Calculated properties

Task: estimate the HSE06 on r2SCAN+rVV10 geometries result for the polar Pca2₁ phase of Hf0.5Zr0.5O2 with 6.25 cat.% Sr and compensating vacancies on 3.12% of O sites (Hf15Zr15Sr2O62 SQS supercell, one configuration, matched to the polar phase's (111) plane at 0% biaxial strain, own lowest-energy orientation) (remark: not checked against measurements).
Answer: calculated VBM–CBM gap (counting any defect levels) 5.12 eV

Q: What does PBEsol on HSE06 geometries give for a Mn atom occupying an Al lattice site (MnAl) in aluminium nitride (charge -1, spin 5/2, about C3v symmetry, nucleus: Al with 4 N at 1.85 to 1.90 Å, 3.09 Å from the atom with the most spin, mean of 3 alike)?
A: The ²⁷Al quadrupolar coupling constant is -2.51 MHz and the ∫(ρ↑ − ρ↓) dV over the atom's Voronoi cell is 0.010 electrons.

Task: estimate the HISS result for an unbroken Si-N bond near the Si3N4-on-Si(001) interface (1.7 Å into the amorphous Si3N4 from interface 2, total charge 0, reaction: among the atoms of Si-N + H2, a step that breaks H-H and forms Si-H and N-H) (remark: one path at one site in one model; a more direct path may be much lower; not checked against measurements).
Answer: apparent activation energy relative to the separated neutral site and gas-phase H2 3.39 eV

Task: estimate the HSE result for the Y–H complex (Y_Hf–H_i) in tetragonal hafnium(IV) silicate (I41/amd) (charge +1, spin 1/2, about C1 symmetry, nucleus: Hf with 8 O at 2.05 to 2.30 Å, 2.18 Å from the atom with the most spin) (remark: the isotropic part lacks core polarization).
Answer: ¹⁷⁷Hf HFC principal value A_ii (lowest in magnitude) -16.2 MHz, ¹⁷⁷Hf A-tensor eigenvalue of intermediate magnitude -16.9 MHz and largest-magnitude principal value of the ¹⁷⁷Hf hyperfine tensor -18.7 MHz

Q: What does r2SCAN ΔSCF on r2SCAN+rVV10 geometries give for a Cl atom (in Cl3W; bonded to W) of reacted WCl6 (split into Cl3W (on Si and Ti) and 3 × Cl (on Ti)) on clean C54-TiSi2(001) slab (surface coverage 0.64 nm⁻²) (remark: not checked against measurements; the thin slab distorts; the surface is metastable, as it has a lower form; other products may be lower; a charge-transfer final state, so the main line may lie higher)?
A: The ΔBE(Cl 2p3/2) vs. Cl bonded to W in WCl6(g) (adsorbate-free surface work function Φ added) is -4.18 eV and the Cl 2p3/2 BE shift due to final-state effects, referenced to Cl bound to W in WCl6 vapor (WF of the adsorbate-free surface added to the BE) is -1.72 eV.

Task: estimate the r2SCAN+rVV10 result for a gain peak (mostly the rock of CH3 bonded to N) in the infrared difference spectrum (after less before, reacting groups only, field normal to the surface, 20 cm-1 line width) of the step SiMe3(NMe2) → SiMe3* + NMe2* on clean Cu(111) surface (slab model with a cell area of 0.9 nm²) (remark: such values missed their lab check in r2SCAN+rVV10; the product may have lower forms).
Answer: harmonic vibrational wavenumber ν̃ 1212 1/cm

Q: What does r2SCAN ΔSCF on HSE06 geometries give for an O atom (bonded to 1 S at 1.64 Å and 2 Hf at 2.10 to 2.29 Å; bonded to the added S; 1.7 Å into the amorphous HfO2 from the interface) at an O vacancy with added S (charge +2; 2.6 Å into the amorphous HfO2 from the interface) in a stack of amorphous HfO2 on amorphous In2O3 (remark: atoms' shifts narrowly missed their lab check; one small model of the interface; includes a wider rearrangement of the stack; includes this model's interface dipole)?
A: The O 1s BE shift (reference: mean peak position inside the amorphous In2O3, defect absent) is 2.00 eV.

Task: estimate the r2SCAN+rVV10 result for the etch step Cl(g) → Cl (on its neighbour Si), with the surface's C-Si (the named bond) parted (the first reaction of Cl• near the C-Si dimer bond of (*Si)2(*SiCl)CCl; C in place of the reacting Si atom) on Si(100)-(2×1) surface with every surface dimer terminated by one Cl per atom (in-plane supercell area: 1.18 nm2) (remark: not checked against measurements; its electronic state is in doubt; without the halogen atom's spin-orbit coupling).
Answer: product energy with respect to the separated reactants -2.41 eV

Q: What does TASK give for a Ga vacancy near the interface between Al2O3 and In0.5Ga0.5As(110) (5.0 Å into the In0.5Ga0.5As from interface 1, the upper (110) face of In0.5Ga0.5As against Al2O3, site bonded to 4 As) (remark: one site in one model; a metastable level in HSE06; includes a wider rearrangement of the stack; not converged with the cell's size; the same calculation in HSE06 missed its lab check)?
A: The E_t − E_v (-2/-3), In0.5Ga0.5As is 0.21 eV.

Task: estimate the r2SCAN on HSE06 geometries result for Ta on Hf's site next to Y on Hf's site in monoclinic HfO2 (P21/c) (charge -1, spin 1/2, about C1 symmetry, nucleus: Y with 7 O at 2.17 to 2.36 Å, part of the defect, 3.31 Å from the atom with the most spin).
Answer: ∫(ρ↑ − ρ↓) dV over the atom's Voronoi cell 0.001 electrons

Q: What does a mean-field microkinetic model on optB88-vdW//rev-vdW-DF2 (worse than guessing on published processes) give for thermal ALD of MoSi2 on Si-terminated tetragonal MoSi2(112) from MoF5, then Si2H6 (doses: 10 Pa for 2 s then 100 Pa for 10 s, with 5 s purges) (remark: this model missed its lab check; growth from the precursor alone may be false; saturation is unsure, as dense layers rebuild the surface; unlimited, CVD-like growth from an endless supply of gas, off the film's composition; the outcome rests on a by-product's vapour pressure, which is very unsure)?
A: The net Si GPC at 200 °C is 0.054 atoms/nm².

Q: What does r2SCAN ΔSCF on r2SCAN+rVV10 geometries give for a surface Al atom (bonded to 3 O, and to N of the adsorbate; 0.2 Å below the adsorbate-free surface's top heavy atom) beside intact adsorbed aniline on bare amorphous Al2O3 (coverage 0.90 per nm²) (remark: one small patch, and a learned potential made the glass; its calibration, in a metal, may not carry over)?
A: The binding energy E_b of the aluminum 2p3/2 level with respect to the vacuum level of the surface without adsorbates (calibrated to one measured line) is 79.33 eV.

Task: estimate the r²SCAN result for an O atom (bonded to 3 Ga; 3.78 Å from the defect) at an O vacancy (charge 0; the missing O was bonded to 3 Ga; nearest metals Ga at 1.4 Å, Ga at 1.5 Å, Ga at 2.3 Å, Ga at 3.3 Å and Ga at 3.3 Å) in amorphous Ga2O3 (remark: such values missed their lab check; a learned potential made the glass).
Answer: ¹⁷O quadrupole coupling C_Q (eQV_zz/h) 4.60 MHz and electric field gradient asymmetry parameter 0.53

Q: What does RPBE give for the O–vacancy complex (O_i–Vac_V) in tetragonal vanadium trialuminide (I4/mmm) (TiAl3 prototype, Pearson symbol tI8) (remark: not checked against measurements)?
A: The formation energy relative to the most stable O site in the extreme Al-rich limit, where a native defect has zero formation energy is 0.00 eV, the formation energy relative to the most stable O site in the extreme V-rich limit, where a native defect has zero formation energy is 0.45 eV and the ΔE_f relative to the most stable O site (midpoint chemical potentials) is 0.00 eV.

Task: estimate the DD-PBE0 on HSE06 geometries result for a Mn atom occupying a Ga lattice site (MnGa) in gallium monoarsenide (charge 0, spin 2, about C3v symmetry, nucleus: Ga with 4 As at 2.44 to 2.46 Å, 4.01 Å from the atom with the most spin, mean of 3 alike) (remark: the isotropic part lacks core polarization).
Answer: isotropic hf interaction constant a of ⁶⁹Ga 21.3 MHz and anisotropic part (A∥ − a_iso)/2 of the ⁶⁹Ga hyperfine interaction 0.71 MHz

Task: estimate the rev-vdW-DF2 result for the reaction HI* → H* + I* on Co/Si-terminated CoSi(100) precovered with 6.0 I per nm² (1.17 nm² cell) (remark: not checked against measurements).
Answer: reaction energy for separately adsorbed reactants and products -0.12 eV